Simulation summary

r2SCAN+rVV10 gives the (001) surface of V10Mn in C2/m (9.7 Å film) an electronic DOS in a window of about ±0.2 eV centered on the Fermi energy of 1.343 states/eV per atom.
AM05 gives HfZrMo2Si2 in Pmn21, no. 31 (remark: doubtful: it includes the strain energy of another functional's geometry) a formation energy per atom of -0.78 eV atom⁻¹.